First-principles data

According to GLLB-SC, defect chalcopyrite CdGa2Te4 (I-4) has a harmonic mean of the directional hole effective masses of 0.260 m0.

According to DFT (LDA), cubic Ag2S (silver sulfide) (Pn-3m, no. 224) has a harmonic mean of the directional hole effective masses of 0.478 m0, a C11 of 61.42 GPa, a C12 of 63.13 GPa and a C44 of -3.32 GPa. Measurements on Ag2S (α, acanthite, P21/c) find a hole mass of 1.096 m_e (polycrystal).

At the rSCAN level, monoclinic ordered SnPtS3.5Se0.5 (Cm, no. 8) shows a harmonic mean of the directional hole effective masses of 0.754 m0.

At the BLYP level, tetragonal RbMg2AsSe (I-4m2, no. 119) (remark: doubtful) shows a harmonic mean of the directional hole effective masses of 1.002 m0.

At the DFT-PBEsol level, tetragonal HfSnTe4 (I-4, no. 82) (ε_biax = +1.2% in the (001) plane) (remark: doubtful: the gap is so narrow that the bands may be inverted) shows a harmonic mean of the directional hole effective masses of 0.499 m0.

At the MS2 level, monoclinic K2P4S7 (C2/c, no. 15) (remark: doubtful) shows a harmonic mean of the directional hole effective masses of 2.673 m0.

At the DFT-PBEsol level, BaCaZr2O6 (Pmm2) (remark: doubtful) shows a harmonic mean of the directional hole effective masses of 1.614 m0.

According to DFT-PBE, orthorhombic Y3ReO8 (Cmcm, no. 63) has a harmonic mean of the directional hole effective masses of 2.345 m0.

At the DFT (r2SCAN) level, WMoO6 (Cmm2) (+3% uniaxial strain along [001]) (remark: doubtful) shows a harmonic mean of the directional hole effective masses of 1.550 m0.

At the WC level, vacancy-ordered double perovskite cesium hexachloroplatinate (+1.5% equibiaxial strain in (001), other strain components zero) (remark: doubtful) shows a harmonic mean of the directional hole effective masses of 3.394 m0.

According to DFT (LDA), tetragonal Na2CdF2Cl2 (P4/mmm, no. 123) has a harmonic mean of the directional hole effective masses of 0.893 m0.

According to DFT-PBE, monoclinic PbCd2S3 (Cc, no. 9) (uniaxial [010] strain of -3.6%) has a harmonic mean of the directional hole effective masses of 1.101 m0.

At the DFT-PBEsol level, tetragonal HfWO5 (I4mm, no. 107) (remark: doubtful) shows a harmonic mean of the directional hole effective masses of 1.572 m0.

According to DFT (r2SCAN), In3GaP4 (Pmm2) (+1.5% biaxial strain in the (001) plane) has a harmonic mean of the directional hole effective masses of 0.190 m0.

According to DFT (r2SCAN), orthorhombic CaZn3O4 (Amm2, no. 38) (+2% equibiaxial strain in (010), other strain components zero) has a harmonic mean of the directional hole effective masses of 0.808 m0 and a direction-averaged in-plane stress σ_ip (positive for tension) of 5.292 GPa.

At the LDA (VWN) level, cubic ordered NaBr0.75Cl0.25 (Pm-3m, no. 221) (ε_biax = +2% in the (001) plane) shows a harmonic mean of the directional hole effective masses of 1.008 m0.

According to DFT-PBE, rhombohedral SnZnO2 (R3m, no. 160) (remark: doubtful) has a harmonic mean of the directional hole effective masses of 1.191 m0.

According to GLLB-SC, tetragonal ordered In0.125Ga0.625Al0.25N (I-4m2, no. 119) (ε_biax = +1% in the (001) plane) has a harmonic mean of the directional hole effective masses of 0.524 m0.

According to DFT (LDA), orthorhombic Bi2Se3 (bismuth selenide) (Pnma, no. 62) (pressurized to 3 GPa) (remark: doubtful) has a harmonic mean of the directional hole effective masses of 0.336 m0. As measured, Bi2Se3 (R-3m) at ambient pressure has a hole mass of 0.25 m_e (cyclotron mass, B perpendicular to c).

According to PBE+D3, trigonal Cd6Te5Se (P31m, no. 157) (ε_biax = +0.8% in the (0001) plane) has a harmonic mean of the directional hole effective masses of 0.144 m0.

At the DFT-PBEsol level, tetragonal CaSnTi2O6 (P4mm, no. 99) (remark: doubtful) shows a harmonic mean of the directional hole effective masses of 0.658 m0.

At the DFT (LDA) level, an ultrathin sheet of GeSn2S3Se3 shows a harmonic mean of the directional hole effective masses of 0.471 m0.

According to DFT-PBEsol, monoclinic ZnCd2WN4 (Pc, no. 7) (ε_biax = -0.75% in the (001) plane) has a harmonic mean of the directional hole effective masses of 1.275 m0, an energy difference ΔE with respect to the unstrained lattice of 0.983 meV/atom and a direction-averaged in-plane stress σ_ip (positive for tension) of -1.407 GPa.

According to DFT (LDA), MgZnO2 (P3m1) (+3% biaxial strain in the (0001) plane) has a harmonic mean of the directional hole effective masses of 1.168 m0, an energy difference ΔE with respect to the unstrained lattice of 11.20 meV/atom and a direction-averaged in-plane stress σ_ip (positive for tension) of 4.538 GPa.